DFT results

Compound, Symmetry, System, Theory, Remark, Result
YLaCN2O2, "P3m1, no. 156", "neutral V_{O} center (next to 1 La and 3 Y), 28-atom simulation cell", revM06, -, calculated widest gap in the density of states around E_F 3.891 eV; calculated HOMO-LUMO gap 2.301 eV
CuPt3Mn, "Cmcm, no. 63", "(010) face, 9.2 Å thick film", r2SCAN, not the ground state, workfunction 5.57 eV